Calculated properties

PBEsol predicts that one sulfur atom adsorbed on a 1T-phase HfS2 monolayer (remark: not checked against measurements) has an adatom adsorption energy, E_ads = E(slab+atom) − E(slab) − E(atom) of -2.614 eV.
HSE06 gives the (N_O–Ca_Hf) defect complex in m-hafnium oxide (charge -2, spin 1/2, on the O site with 4 Hf at a mean 2.20 Å, about C1 symmetry, nucleus: O with 3 Hf at 2.11 to 2.16 Å and 1 Ca at 2.28 Å, 2.76 Å from the atom with the most spin) an a_iso(¹⁷O) of -9.17 MHz, a uniaxial hyperfine constant b of the oxygen-17 nucleus (A∥ = a + 2b) of -3.78 MHz, an e²qQ/h for ¹⁷O of 1.63 MHz, an EFG asymmetry parameter η of 0.42, an atomic spin population (Voronoi partitioning) of 0.020 electrons and a s-projected spin magnetization within the atom's PAW sphere of 0.001 electrons.
r²SCAN predicts that an In atom (neighbours O at 2.07, 2.11, 2.18 and 2.21 Å; H at 1.98 Å; nearest metal In at 3.26 Å; 1.98 Å from the defect) at an O vacancy holding one H (charge -1; as H on metal; the missing O was bonded to 4 In; nearest metals In at 1.8 Å, In at 2.1 Å, In at 2.5 Å, In at 2.5 Å and Ga at 3.4 Å) in amorphous indium gallium zinc oxide with an atomic ratio of In:Ga:Zn = 4:1:1 (remark: such values missed their lab check, which had only other elements; a learned potential made the glass; it may ionize in a larger cell; metals trap two of the electrons, and in HSE06 such forms are almost never as stable as charge +1) has a QCC C_Q for In-115 of -267 MHz and an EFG asymmetry parameter η of 0.74.
transition-state theory on r²SCAN+rVV10 gives an isolated Ru adatom at the A-type step (square microfacet) of Au(111) (remark: this method missed its lab check on barriers; the adatom is metastable, as it's lower once it enters or rearranges the surface) a terrace site-to-site jump frequency per path at 25 °C of 2.4e+09 s⁻¹, a terrace site-to-site jump frequency per path at 100 °C of 9.6e+09 s⁻¹, a terrace site-to-site jump frequency per path at 250 °C of 4.6e+10 s⁻¹ and a terrace site-to-site jump frequency per path at 400 °C of 1.1e+11 s⁻¹.
PW6B95-D3(BJ)//ωB97X-D3(BJ) gives an intermediate of the gas-phase ligand exchange ScCp2Cl + AlH3 → ScHCpCl + AlH2Cp (singlet, with both the old and the new bonds) (remark: not checked against measurements) an enthalpy relative to the separated reactants at 298 K of -84.6 kJ mol⁻¹.
PBEsol ΔSCF on r²SCAN+rVV10 geometries predicts that an N atom (bonded to 2 C and Si; N-C 1.46 to 1.47 Å, N-Si 1.72 Å) of intact adsorbed SiH2(NEt2)2 on H-covered Ru(0001) (θ = 1 ML, fcc sites) (at a coverage of 0.63/nm²) (remark: not checked against measurements; at best metastable, as a reacted form is lower) has a core-level N 1s binding-energy shift (relative to N bonded to 2 C and Si in gaseous SiH2(NEt2)2, after adding the adsorbate-free surface's work function) of -0.47 eV.
optB88-vdW//rev-vdW-DF2 gives the reaction AlI2* + NiCl2* → AlClI2* + NiCl* on the Al-terminated Ni2Al3(10-11) surface (remark: this method puts whole depositions too far uphill) a reaction energy relative to isolated adsorbed species, without coadsorbate interactions of -0.34 eV.
PBEsol ΔSCF on r²SCAN+rVV10 geometries predicts that a surface O atom (bonded to H and Al, and to Hf of the adsorbate; level with the adsorbate-free surface's top heavy atom) beside intact adsorbed Hf(OtBu)4 on OH-terminated amorphous Al2O3 (7.2 OH nm⁻²) (at a coverage of 0.45/nm²) (remark: its lab check passed, but had no case like this; one small patch, and a learned potential made the glass; the surface is metastable, as it has a lower form; partly dissociated, with a bond stretched by over 18%; a bond of the surface opens) has an O 1s core ionization energy (relative to the vacuum level of the surface with no adsorbate, calibrated using one experimental peak) of 537.08 eV and an O 1s relative binding energy (substrate line set to zero) of 1.04 eV.